Computed values

amorphous HfO2 with 6.7 OH/nm², reaction SiMe2(C2H4CF3)(NMe2) → SiMe2(C2H4CF3)* + NMe2* (SiMe2(C2H4CF3)(NMe2) = (dimethylamino)dimethyl(3,3,3-trifluoropropyl)silane), 1.19 nm² cell, gas at 10 Pa
functional: transition-state theory on ωB97M-V//r2SCAN+rVV10
remark: r2SCAN+rVV10 missed its lab check on sticking probabilities; one patch of a glass that a learned potential made; other bonds change too; the product can fall back, so it assumes a further step that takes 1 s; the saddle covers only part of the step; with estimated vibrations
log10 of net reaction events per site per second at 150 °C, disregarding competing reactions: -9.5
log10 of net reaction events per site per second at 250 °C, disregarding competing reactions: -10.4
log10 of net reaction events per site per second at 350 °C, disregarding competing reactions: -11.5
log10 of net reaction events per site per second at 450 °C, disregarding competing reactions: -12.3

clean TiN(100) surface, reaction [C4H9S]* + LaCp3 → C5H5* + [C4H9S]La(C5H5)2 (LaCp3 = tris(cyclopentadienyl)lanthanum) at a full inhibitor layer of butanethiol (bound by BuSH → C4H9S* + ½ H2; 5.6 per nm²), 1.78 nm² cell, gas at 10 Pa
functional: transition-state theory on optB88-vdW//r2SCAN+rVV10
remark: not checked against measurements; an inhibitor lifts off the surface, over an unknown barrier; from a constrained structure, not a true saddle; the final products' energy is unknown; the reference layer relaxed to a lower form; with estimated vibrations
log10 of net reaction events per site per second at 150 °C, disregarding competing reactions: -47.0
log10 of net reaction events per site per second at 250 °C, disregarding competing reactions: -38.3
log10 of net reaction events per site per second at 350 °C, disregarding competing reactions: -32.3

dried a-SiO2 with strained, exposed Si sites and 1.4 free OH/nm², reaction Ru(EtCp)2 → RuC14H17* + H* (Ru(EtCp)2 = bis(ethylcyclopentadienyl)ruthenium) at a full inhibitor layer of aniline (bound by aniline → C6H6N* + H*; 1.4 per nm²), 1.45 nm² cell, gas at 10 Pa
functional: transition-state theory on ωB97M-V//r2SCAN+rVV10
remark: not checked against measurements; one patch of a glass that a learned potential made; the product can fall back, so it assumes a further step that takes 1 s; the slab has a lower form; with estimated vibrations
log10 of net reaction events per site per second at 150 °C, disregarding competing reactions: -23.1
log10 of net reaction events per site per second at 250 °C, disregarding competing reactions: -20.1
log10 of net reaction events per site per second at 350 °C, disregarding competing reactions: -19.5